Crystal  Symmetry  Theory  Magnetic moment [μB/atom]
Fe2 O5 V1  Cc, #9  r²SCAN+U  0.0
Ga1 N5 Zr3  Cmcm, #63  r2SCAN  0.0
Bi1 Fr5 H2  Ibam, #72  r²SCAN+rVV10  0.0
Ga1 O8 V4  C2, #5  r2SCAN  0.0